First-principles data

At the HSE06 level, substitutional arsenic on the nitrogen site next to substitutional fluorine on the nitrogen site in hexagonal gallium nitride (charge +1, spin 1/2, about C1 symmetry, nucleus: Ga with 4 N at 1.94 to 1.96 Å, 3.15 Å from the atom with the most spin) (remark: this charge is never the stable one) shows a ⁶⁹Ga quadrupole coupling constant of 5.48 MHz, a η of 0.69, a Voronoi spin population of the atom of 0.007 electrons, an atomic s spin population ρ<sub>s</sub> (PAW sphere) of 0.002 electrons, a p contribution to the site's PAW-sphere spin magnetisation of 0.004 electrons and a N<sub>d</sub>↑ − N<sub>d</sub>↓ in the atom's PAW sphere of 0.002 electrons.
According to DD-PBE0 on HSE06 geometries, Mg on Ga's site next to interstitial Ga in beta-Ga2O3 [C2/m] (charge +1, spin 1/2, on the Ga site with 6 O at a mean 2.00 Å, about C1 symmetry, nucleus: Ga with 4 O at 1.82 to 2.02 Å and 1 Ga at 2.48 Å, part of the defect, 2.48 Å from the atom with the most spin) (remark: this charge is never the stable one) has a ⁶⁹Ga quadrupole coupling constant of -28.4 MHz and a Voronoi spin population of the atom of 0.168 electrons.